DFT results

Calculations on Au1 Mo1 V2 in #123 with PBEsol yield a calculated electronic band gap of 0.00 eV.
Calculations on Zn2VO4 in Fd-3m with PBEsol+DMFT yield a calculated electronic band gap of 0.29 eV.
With evGW@r2SCAN, we obtain for Cu1 In1 Mg2 Se4 in #121 (using the Mg₂CuGaSe₄ cell parameters) a calculated electronic band gap of 1.98 eV.
With HSE12, we obtain for Ag1 Cu4 Ti1 in #216 a calculated electronic band gap of 0.00 eV.